Computed values

* InBr3 [C2/m], sheet, 2 layers: r2SCAN+D3(BJ) mean NN distance 2.692 Å, height difference Δz between the highest and lowest atoms 9.495 Å, mean layer spacing 6.383 Å
* WSeTe [P-3m1], sheet, 4 layers: rev-vdW-DF2 mean NN distance 2.618 Å, height difference Δz between the highest and lowest atoms 23.90 Å, mean layer spacing 6.768 Å
* NaNbO3 [R3c], (11-20) surface, 10.8 Å film: LDA mean NN distance 1.950 Å, z_max − z_min of the slab's atomic positions 10.06 Å, shortest nearest-neighbor distance 1.776 Å
* SrInAl2Sb [P3m1], (11-20) facet, 6.8 Å thick film: GGA-PBEsol mean NN distance 2.878 Å, z_max − z_min of the slab's atomic positions 5.371 Å, shortest nearest-neighbor distance 2.718 Å